Calculated properties

Zr3HfPb4S12 (Pm)
functional: MACE-MPA-0 (machine-learned potential)
shear modulus (Hill average): 17.41 GPa
Young's modulus (Hill average): 43.86 GPa
Poisson's ratio (Hill average): 0.259
longitudinal speed of sound in a polycrystal: 3.092 km/s
transverse speed of sound in a polycrystal: 1.763 km/s
elastic Debye temperature: 200.3 K

RuCrTi2 (Fm-3m)
functional: SevenNet-l3i5 (machine-learned potential)
shear modulus (Hill average): 42.69 GPa
Young's modulus (Hill average): 119.1 GPa
elastic constant C11: 277.2 GPa
elastic constant C12: 146.7 GPa
elastic constant C44: 31.91 GPa
Poisson's ratio (Hill average): 0.396